Computed values

With r2SCAN on r2SCAN+rVV10 geometries, we obtain for bulk non-polar orthorhombic (Pbcn) HfO2 (remark: not checked against measurements) a total energy relative to the bulk m-phase (P21/c) of 92.7 meV per cation.